{"formula": "orthorhombic Au₃Cu", "sg": "Pmmn, orthorhombic", "experiment": "Au3Cu (ordered L1_2, Pm-3m): band gap 0 eV (metallic, no gap)", "xc": "HSE12s", "calculated bandgap energy [eV]": 0.00}
{"formula": "TiNbNi₂Zn₂", "case": "(10-10) slab, slab thickness of about 15 Å", "xc": "HSE06 hybrid DFT", "calculated bandgap energy [eV]": 0.00}
{"formula": "monoclinic Li₂CaBr₄", "sg": "C2/m, monoclinic", "xc": "r2SCANh", "calculated bandgap energy [eV]": 6.08}
{"formula": "Cr2Mn3Al", "sg": "P4/mmm", "case": "(110) surface, 4.0 Å film", "xc": "DFT (PBEsol)", "remark": "doubtful", "calculated bandgap energy [eV]": 0.00}
{"formula": "tetragonal RaAgSF", "sg": "P4/nmm, tetragonal", "xc": "TASK", "calculated bandgap energy [eV]": 2.49}
{"formula": "rhombohedral SrAu₆Ge", "sg": "R-3m, rhombohedral", "case": "(11-20) slab, 6.9-Å-thick slab", "xc": "HSE06 hybrid DFT", "calculated bandgap energy [eV]": 0.00}
{"formula": "orthorhombic BaRu₂Ge₂", "sg": "Fddd, orthorhombic", "case": "(010) slab, 7.9-Å-thick slab", "xc": "HSE06 hybrid DFT", "calculated bandgap energy [eV]": 0.00}
{"formula": "Ti₃Sn", "case": "(110) slab, thickness ≈ 10 Å, Pb substituted for the outermost Sn", "xc": "DFT (PBEsol)", "calculated bandgap energy [eV]": 0.00}